{"formula": "monoclinic MnGeO3", "case": "Sb_Ge, 1 of 8 replaced", "xc": "PBEsol", "remark": "not the ground state", "total magnetic moment per cell [μ_B]": 39, "largest atomic spin magnetic moment [μ_B]": 4.213}
{"formula": "MgZn6Se7", "sg": "R3m", "case": "neutral H interstitial, 42-atom cell", "xc": "r²SCAN", "remark": "doubtful: the moment doesn't fit the electron count, so bands are partly filled on this k-mesh", "total magnetic moment per cell [μ_B]": 0.726, "largest atomic spin magnetic moment [μ_B]": 0.109}
{"formula": "InAl3N4", "sg": "Amm2", "case": "neutral Al vacancy (site 2 of 2), 32-atom cell", "xc": "LDA", "total magnetic moment per cell [μ_B]": 3, "largest atomic spin magnetic moment [μ_B]": 0.773}
{"formula": "monoclinic TiCaGe2O7", "sg": "C2", "case": "P_O (site 2 of 4), 1 of 21 replaced", "xc": "PBEsol", "total magnetic moment per cell [μ_B]": 1, "largest atomic spin magnetic moment [μ_B]": 0.346}
{"formula": "YSc2AlO6", "sg": "R3", "case": "neutral Cu interstitial, 40-atom cell", "xc": "LDA", "total magnetic moment per cell [μ_B]": 1, "largest atomic spin magnetic moment [μ_B]": 0.171}
{"formula": "tetragonal CuTlSe", "sg": "P4/nmm", "case": "Se_Tl^{×}, supercell of 24 atoms", "xc": "rev-vdW-DF2", "remark": "doubtful", "total magnetic moment per cell [μ_B]": 0.199, "largest atomic spin magnetic moment [μ_B]": 0.016}
{"formula": "tetragonal ZrTi2CrN4", "sg": "P4/mmm", "case": "V_N^{×} (next to 4 Ti and 2 Zr), supercell of 32 atoms", "xc": "PBEsol", "remark": "doubtful", "total magnetic moment per cell [μ_B]": 10.63}
{"formula": "ilmenite-type MnNaCl3", "case": "V_Na^{×}, supercell of 30 atoms", "xc": "LDA", "total magnetic moment per cell [μ_B]": 29, "largest atomic spin magnetic moment [μ_B]": 4.299}